| Compound | Space group | Case | Functional | Result | observed |
|---|---|---|---|---|---|
| ZnGa2GeN4 | Pmn21 | temperature: 300 | Boltzmann equation in PET-MAD, on a structure that the potential relaxed and DFT didn't | average lattice thermal conductivity at 300 K from the Boltzmann transport equation with a machine-learned potential 93.39 W/mK; highest principal lattice thermal conductivity at 300 K from the Peierls–Boltzmann equation with a machine-learned force field 95.21 W/mK; min. principal κ_L (300 K, BTE, MLIP) 92.37 W/mK; ratio of κ_L along the most conductive direction to that along the least conductive at 300 K (Boltzmann transport, ML interatomic potential) 1.03; average lattice thermal conductivity without isotope scattering at 300 K from the Boltzmann transport equation with a machine-learned interatomic potential 102.20 W/mK; phonon ⟨Γ/ω⟩ at 300 K (MLIP, BTE) 0.46 % | - |
| In2SnTa2O6 | Cmcm | - | r2SCAN+rVV10, for the best-conducting or the mean polarisation | first plasmon energy E_p (best-conducting or mean polarisation) 3.93 eV | - |
| LiNbB4 | P6/mmm | - | r2SCAN meta-GGA | bulk modulus B_0 152 GPa | - |
| Pa3SnN4 | P4/mmm | - | r2SCAN meta-GGA | E_form -1.74 eV per atom | - |
| AlN | R-3c | - | r2SCAN meta-GGA | E_form -1.03 eV per atom | AlN (hexagonal, P63mc): formation enthalpy = -318 kJ/mol (298.15 K) |
| Hf2(CN2)F6 | P4/mbm | - | r2SCAN meta-GGA | calculated direct band gap 3.79 eV; calculated band gap in the presence of spin-orbit coupling 3.76 eV | - |
| CsNaIn2Te4 | P4/mcc | - | r2SCAN+rVV10 | bulk modulus B_0 21 GPa | - |
| CaV2O6 | Cmme | - | r2SCAN+U | volume 15.4 A^3/atom | - |